* monoclinic Co2 F2 O4 S1 (No. 15): PBE+U largest single-site spin moment (m_max) 2.770 Bohr magnetons
* cubic Co1 O6 Sc2 Zr1 (No. 225): PBE ΔH_f -2.17 eV/atom